Calculated properties

Compound & Case & Method & Remark & Result \\
\hline
non-crystalline In–Ga–Zn oxide with [In]:[Ga]:[Zn] = 5:1:6 & O atom (bonded to 1 In, 1 Ga and 2 Zn; 3.24 Å from the defect) at an O vacancy holding one H (charge -1; as H on metal; the missing O was bonded to 1 In, 1 Ga and 2 Zn; nearest metals Ga at 1.5 Å, Zn at 1.9 Å, In at 2.0 Å, Zn at 2.7 Å and Zn at 2.8 Å) & LAK on r²SCAN geometries & such values missed their lab check; a learned potential made the glass; it may ionize in a larger cell; metals trap two of the electrons, and in HSE06 such forms are almost never as stable as charge +1 & quadrupole coupling C_Q of ¹⁷O -3.38 MHz \\
non-crystalline In–Ga–Zn oxide with [In]:[Ga]:[Zn] = 1:3:6 & O atom (bonded to 1 Ga and 2 Zn; 3.43 Å from the defect) at interstitial H (charge -1; as H on metal; nearest metals Zn at 1.7 Å, Zn at 1.7 Å, Zn at 3.1 Å, Zn at 3.1 Å and Zn at 3.3 Å) & r2SCAN & such values missed their lab check; a learned potential made the glass; usually not the lowest form at this charge & quadrupole coupling C_Q of ¹⁷O 5.07 MHz; field-gradient asymmetry η 0.39 \\
amorphous In-Zn-O with In:Zn = 1:5 & O atom (bonded to 2 In and 2 Zn; 3.06 Å from the defect) at interstitial H (charge +1; as a hydroxyl; nearest metals Zn at 2.3 Å, Zn at 2.4 Å, In at 2.5 Å, In at 2.7 Å and Zn at 2.9 Å) & r2SCAN & such values missed their lab check; a learned potential made the glass & quadrupole coupling C_Q of ¹⁷O 3.97 MHz; field-gradient asymmetry η 0.45 \\
amorphous In-Ga-O with In:Ga = 2:1 & O atom (bonded to 1 In and 2 Ga; 2.70 Å from the defect) at interstitial H (charge -1; as H on metal; nearest metals Ga at 1.6 Å, In at 2.1 Å, Ga at 3.0 Å, Ga at 3.1 Å and Ga at 3.4 Å) & HSE06 on r²SCAN geometries & such values missed their lab check; a learned potential made the glass; usually not the lowest form at this charge & quadrupole coupling C_Q of ¹⁷O 4.12 MHz \\